Computed values

DFT (PBEsol) predicts that pseudomorphic Ir on Ag(100) (remark: the same calculation in r2SCAN+rVV10 missed its lab check on wetting) has an incremental formation energy per atom of layer 1 vs. unstrained bulk metal (negative values indicate wetting) of 2.07 eV, an energy change per atom on transferring metal from its unstrained bulk to monolayer 2 of -0.40 eV, an energy change per atom on transferring metal from its unstrained bulk to monolayer 3 of 0.22 eV, a formation energy of the first monolayer per unit area, from the bulk metal and the bare substrate of 4.04 J/m2, an E$_b$ per atom at 1 ML vs. free atoms (positive = bound) of 6.30 eV and a burial energy per atom of the first monolayer, below the substrate's top layer of -0.75 eV.

RPBE predicts that Nb grown pseudomorphically on clean WC(0001) with W termination (remark: the same calculation in r2SCAN+rVV10 missed its lab check on wetting) has an incremental formation energy per atom of layer 1 vs. unstrained bulk metal (negative values indicate wetting) of -0.03 eV, an energy change per atom on transferring metal from its unstrained bulk to monolayer 2 of 0.11 eV, an energy change per atom on transferring metal from its unstrained bulk to monolayer 3 of 0.10 eV, a formation energy of the first monolayer per unit area, from the bulk metal and the bare substrate of -0.08 J/m2 and an E$_b$ per atom at 1 ML vs. free atoms (positive = bound) of 6.42 eV.

r2SCAN+rVV10 gives an Mg(0001) substrate with a pseudomorphic Ir coating (remark: this method missed its lab check on wetting) an incremental formation energy per atom of layer 1 vs. unstrained bulk metal (negative values indicate wetting) of 1.56 eV, an energy change per atom on transferring metal from its unstrained bulk to monolayer 2 of 1.17 eV, an energy change per atom on transferring metal from its unstrained bulk to monolayer 3 of 0.61 eV, a formation energy of the first monolayer per unit area, from the bulk metal and the bare substrate of 2.86 J/m2, an E$_b$ per atom at 1 ML vs. free atoms (positive = bound) of 6.02 eV and a burial energy per atom of the first monolayer, below the substrate's top layer of -1.49 eV.

DFT (PBEsol) predicts that an Ni(110) substrate with a pseudomorphic Co coating (remark: the same calculation in r2SCAN+rVV10 missed its lab check on wetting; the program warned about an electronic state) has an incremental formation energy per atom of layer 1 vs. unstrained bulk metal (negative values indicate wetting) of 0.12 eV, an energy change per atom on transferring metal from its unstrained bulk to monolayer 3 of 0.00 eV, a formation energy of the first monolayer per unit area, from the bulk metal and the bare substrate of 0.22 J/m2 and an E$_b$ per atom at 1 ML vs. free atoms (positive = bound) of 5.70 eV.

rev-vdW-DF2 predicts that pseudomorphic Ta on Pt(110) (remark: the same calculation in r2SCAN+rVV10 missed its lab check on wetting) has an incremental formation energy per atom of layer 1 vs. unstrained bulk metal (negative values indicate wetting) of -0.77 eV, an energy change per atom on transferring metal from its unstrained bulk to monolayer 2 of 0.31 eV, an energy change per atom on transferring metal from its unstrained bulk to monolayer 3 of -0.06 eV, a formation energy of the first monolayer per unit area, from the bulk metal and the bare substrate of -1.11 J/m2, an E$_b$ per atom at 1 ML vs. free atoms (positive = bound) of 9.02 eV and a burial energy per atom of the first monolayer, below the substrate's top layer of -1.33 eV.

DFT (PBEsol) predicts that an Ag(110) substrate with a pseudomorphic Pt coating (remark: the same calculation in r2SCAN+rVV10 missed its lab check on wetting) has an incremental formation energy per atom of layer 1 vs. unstrained bulk metal (negative values indicate wetting) of 0.78 eV, a formation energy of the first monolayer per unit area, from the bulk metal and the bare substrate of 1.08 J/m2 and a burial energy per atom of the first monolayer, below the substrate's top layer of -0.61 eV.

rev-vdW-DF2 predicts that an Al(100) substrate with a pseudomorphic Mo coating (remark: the same calculation in r2SCAN+rVV10 missed its lab check on wetting) has an incremental formation energy per atom of layer 1 vs. unstrained bulk metal (negative values indicate wetting) of 1.19 eV, a formation energy of the first monolayer per unit area, from the bulk metal and the bare substrate of 2.34 J/m2, an E$_b$ per atom at 1 ML vs. free atoms (positive = bound) of 5.56 eV and a burial energy per atom of the first monolayer, below the substrate's top layer of -1.01 eV.

rev-vdW-DF2 predicts that an W(110) substrate with a pseudomorphic Ni coating (remark: the same calculation in r2SCAN+rVV10 missed its lab check on wetting) has an incremental formation energy per atom of layer 1 vs. unstrained bulk metal (negative values indicate wetting) of -0.44 eV, an energy change per atom on transferring metal from its unstrained bulk to monolayer 2 of 0.45 eV, an energy change per atom on transferring metal from its unstrained bulk to monolayer 3 of 0.31 eV, a formation energy of the first monolayer per unit area, from the bulk metal and the bare substrate of -0.99 J/m2 and a burial energy per atom of the first monolayer, below the substrate's top layer of 0.91 eV.

r2SCAN+rVV10 gives pseudomorphic Fe on graphene (remark: this method missed its lab check on wetting) an incremental formation energy per atom of layer 1 vs. unstrained bulk metal (negative values indicate wetting) of 1.65 eV, an energy change per atom on transferring metal from its unstrained bulk to monolayer 2 of 0.16 eV, an energy change per atom on transferring metal from its unstrained bulk to monolayer 3 of 0.12 eV, a formation energy of the first monolayer per unit area, from the bulk metal and the bare substrate of 5.08 J/m2 and an E$_b$ per atom at 1 ML vs. free atoms (positive = bound) of 3.23 eV.

DFT (PBEsol) gives an V(100) substrate with a pseudomorphic Hf coating (remark: the same calculation in r2SCAN+rVV10 missed its lab check on wetting) an incremental formation energy per atom of layer 1 vs. unstrained bulk metal (negative values indicate wetting) of -0.33 eV, an energy change per atom on transferring metal from its unstrained bulk to monolayer 2 of 0.30 eV, an energy change per atom on transferring metal from its unstrained bulk to monolayer 3 of -0.03 eV, a formation energy of the first monolayer per unit area, from the bulk metal and the bare substrate of -0.60 J/m2, an E$_b$ per atom at 1 ML vs. free atoms (positive = bound) of 7.39 eV and a burial energy per atom of the first monolayer, below the substrate's top layer of 1.12 eV.

DFT (PBEsol) predicts that an Pd(100) substrate with a pseudomorphic Mo coating (remark: the same calculation in r2SCAN+rVV10 missed its lab check on wetting) has an incremental formation energy per atom of layer 1 vs. unstrained bulk metal (negative values indicate wetting) of 0.71 eV, an energy change per atom on transferring metal from its unstrained bulk to monolayer 2 of -0.03 eV, an energy change per atom on transferring metal from its unstrained bulk to monolayer 3 of 0.48 eV, a formation energy of the first monolayer per unit area, from the bulk metal and the bare substrate of 1.51 J/m2, an E$_b$ per atom at 1 ML vs. free atoms (positive = bound) of 6.41 eV and a burial energy per atom of the first monolayer, below the substrate's top layer of -1.26 eV.

r2SCAN+rVV10 gives a coherent epitaxial Ni layer on clean c-TaN(100) (remark: this method missed its lab check on wetting; depends on the slab's thickness, as the crystal is unstable; includes a change of the substrate itself; a soft, vacancy-free slab, unlike the real crystal; the slab's layers can slide, which moves energies by 0.2 eV) an incremental formation energy per atom of layer 1 vs. unstrained bulk metal (negative values indicate wetting) of 0.73 eV, an energy change per atom on transferring metal from its unstrained bulk to monolayer 2 of -0.18 eV, a formation energy of the first monolayer per unit area, from the bulk metal and the bare substrate of 1.21 J/m2 and an E$_b$ per atom at 1 ML vs. free atoms (positive = bound) of 4.12 eV.